According to HSE06 on r2SCAN geometries, an H atom (neighbours Ga at 1.62 Å (which has 3 O), In at 1.91 Å (4 O); nearest O at 2.76 and 2.76 Å) at an O vacancy holding one H (charge -1; as H on metal; the missing O was bonded to 2 In and 1 Ga; nearest metals Ga at 1.7 Å, In at 1.9 Å, Ga at 3.3 Å, Zn at 3.6 Å and In at 3.7 Å) in amorphous InGaZnO4 of low density (4.75 g/cm³) (remark: such values missed their lab check, which had only other elements; a learned potential made the glass; it may ionize in a larger cell; metals trap two of the electrons, and in HSE06 such forms are almost never as stable as charge +1) has an electric quadrupole coupling constant C_Q of the ²H nucleus of 0.101 MHz and a quadrupolar asymmetry of 0.07.

At the HSE06 on r2SCAN geometries level, an H atom (neighbours Zn at 1.70 Å (which has 3 O), In at 1.85 Å (5 O); nearest O at 2.60 and 2.61 Å; H at 2.23 Å) at an O vacancy holding two H (charge 0; as two H on metals; the missing O was bonded to 2 In and 2 Zn; nearest metals Zn at 2.1 Å, Zn at 2.2 Å, In at 2.2 Å, In at 2.5 Å and Zn at 3.5 Å) in In-Ga-Zn oxide (amorphous, 1:1:2 metal atomic ratio) (remark: such values missed their lab check, which had only other elements; a learned potential made the glass) shows an electric quadrupole coupling constant C_Q of the ²H nucleus of 0.071 MHz and a quadrupolar asymmetry of 0.19.

According to HSE06 on r2SCAN geometries, an H atom (of a hydroxyl; nearest O at 0.996 and 1.75 Å; its O has Zn at 1.98 Å (which has 4 O), In at 2.17 Å (5 O), Zn at 2.33 Å (5 O)) at interstitial H (charge +1; as a hydroxyl; nearest metals Zn at 2.5 Å, In at 2.6 Å, Zn at 2.6 Å, Zn at 2.6 Å and Zn at 2.6 Å) in amorphous indium-zinc oxide (1:3 In:Zn) (remark: such values missed their lab check, which had only other elements; a learned potential made the glass) has an electric quadrupole coupling constant C_Q of the ²H nucleus of 0.206 MHz and a quadrupolar asymmetry of 0.04.

At the LAK on r2SCAN geometries level, an H atom (neighbours Ga at 1.57 Å (which has 4 O); nearest O at 2.47 and 2.57 Å) at interstitial H (charge -1; as H on metal; nearest metals Ga at 1.6 Å, Ga at 2.8 Å, Ga at 2.9 Å, Ga at 3.0 Å and Ga at 3.2 Å) in amorphous Ga₂O₃ (a-Ga₂O₃) (remark: such values missed their lab check, which had only other elements; a learned potential made the glass; usually not the lowest form at this charge) shows an electric quadrupole coupling constant C_Q of the ²H nucleus of 0.072 MHz and a quadrupolar asymmetry of 0.10.

At the HSE06 on r2SCAN geometries level, an H atom (neighbours Zn at 1.68 Å (which has 4 O), Zn at 1.76 Å (4 O), Zn at 1.94 Å (4 O); nearest O at 2.44 and 2.50 Å) at interstitial H (charge -1; as H on metal; nearest metals Zn at 1.7 Å, Zn at 1.8 Å, Zn at 1.9 Å, In at 3.3 Å and In at 3.3 Å) in amorphous In-Ga-Zn oxide (In:Ga:Zn = 5:1:3) (remark: such values missed their lab check, which had only other elements; a learned potential made the glass; usually not the lowest form at this charge) shows an electric quadrupole coupling constant C_Q of the ²H nucleus of -0.037 MHz and a quadrupolar asymmetry of 0.62.

At the LAK on r2SCAN geometries level, an H atom (neighbours Zn at 1.60 Å (which has 3 O), Zn at 1.69 Å (3 O); nearest O at 2.65 and 2.76 Å) at an O vacancy holding one H (charge -1; as H on metal; the missing O was bonded to 1 In and 3 Zn; nearest metals In at 1.9 Å, Zn at 1.9 Å, Zn at 2.3 Å, Zn at 2.4 Å and Zn at 3.6 Å) in amorphous indium-zinc oxide (1:2 In:Zn) (remark: such values missed their lab check, which had only other elements; a learned potential made the glass; it may ionize in a larger cell; metals trap two of the electrons, and in HSE06 such forms are almost never as stable as charge +1) shows an electric quadrupole coupling constant C_Q of the ²H nucleus of 0.059 MHz and a quadrupolar asymmetry of 0.78.

At the LAK on r2SCAN geometries level, an H atom (of a hydroxyl; nearest O at 0.980 and 1.79 Å; its O has In at 2.13 Å (which has 5 O), In at 2.37 Å (5 O), In at 2.45 Å (6 O)) at interstitial H (charge -1; as a hydroxyl; nearest metals In at 2.4 Å, Zn at 2.5 Å, In at 2.5 Å, In at 2.8 Å and In at 2.9 Å) in In-Ga-Zn oxide (amorphous, 4:1:1 metal atomic ratio) (remark: such values missed their lab check, which had only other elements; a learned potential made the glass; metals trap two of the electrons, and in HSE06 such forms are almost never as stable as charge +1; includes a lasting rearrangement of the glass) shows an electric quadrupole coupling constant C_Q of the ²H nucleus of 0.245 MHz and a quadrupolar asymmetry of 0.06.

According to LAK on r2SCAN geometries, an H atom (neighbours Ga at 1.53 Å (which has 3 O); nearest O at 2.23 and 2.44 Å) at an O vacancy holding one H (charge +1; as H on metal; the missing O was bonded to 3 Ga; nearest metals Ga at 2.0 Å, Ga at 2.2 Å, Ga at 2.7 Å, Ga at 3.0 Å and Ga at 3.3 Å) in amorphous indium-gallium oxide (1:5 In:Ga) (remark: such values missed their lab check, which had only other elements; a learned potential made the glass; includes a lasting rearrangement of the glass) has an electric quadrupole coupling constant C_Q of the ²H nucleus of 0.081 MHz and a quadrupolar asymmetry of 0.18.

According to HSE06 on r2SCAN geometries, an H atom (of a hydroxyl; nearest O at 0.999 and 1.64 Å; its O has Ga at 1.88 Å (which has 4 O), Ga at 2.12 Å (5 O), In at 2.39 Å (6 O)) at interstitial H (charge +1; as a hydroxyl; nearest metals Ga at 2.3 Å, Ga at 2.3 Å, Ga at 2.5 Å, Ga at 2.9 Å and In at 3.2 Å) in amorphous indium-gallium oxide (1:1 In:Ga) (remark: such values missed their lab check, which had only other elements; a learned potential made the glass) has an electric quadrupole coupling constant C_Q of the ²H nucleus of 0.193 MHz and a quadrupolar asymmetry of 0.04.

At the r²SCAN level, an H atom (of a hydroxyl; nearest O at 0.971 and 2.51 Å; its O has In at 2.17 Å (which has 5 O), In at 2.20 Å (6 O), In at 2.31 Å (6 O)) at interstitial H (charge -1; as a hydroxyl; nearest metals In at 2.5 Å, In at 2.6 Å, In at 2.8 Å, In at 2.8 Å and Zn at 3.4 Å) in In-Ga-Zn oxide (amorphous, 10:1:1 metal atomic ratio) (remark: such values missed their lab check, which had only other elements; a learned potential made the glass; it may ionize in a larger cell; metals trap two of the electrons, and in HSE06 such forms are almost never as stable as charge +1) shows an electric quadrupole coupling constant C_Q of the ²H nucleus of 0.285 MHz and a quadrupolar asymmetry of 0.01.

At the r²SCAN level, an H atom (neighbours Ga at 1.54 Å (which has 3 O), In at 1.94 Å (5 O); nearest O at 2.50 and 2.62 Å; H at 2.02 Å) at an O vacancy holding two H (charge 0; as two H on metals; the missing O was bonded to 1 In and 2 Ga; nearest metals Ga at 1.9 Å, Ga at 2.0 Å, In at 2.3 Å, In at 3.2 Å and Ga at 3.2 Å) in amorphous indium-gallium oxide (3:1 In:Ga) (remark: such values missed their lab check, which had only other elements; a learned potential made the glass) shows an electric quadrupole coupling constant C_Q of the ²H nucleus of 0.106 MHz and a quadrupolar asymmetry of 0.07.

According to r²SCAN, an H atom (neighbours Zn at 1.78 Å (which has 4 O), In at 1.79 Å (4 O); nearest O at 2.44 and 2.59 Å) at an O vacancy holding two H (charge 0; as two H on metals; the missing O was bonded to 2 In and 2 Zn; nearest metals Zn at 1.9 Å, In at 2.2 Å, Zn at 2.5 Å, In at 2.5 Å and Zn at 3.0 Å) in In-Ga-Zn oxide (amorphous, 3:1:1 metal atomic ratio) (remark: such values missed their lab check, which had only other elements; a learned potential made the glass) has an electric quadrupole coupling constant C_Q of the ²H nucleus of 0.058 MHz and a quadrupolar asymmetry of 0.42.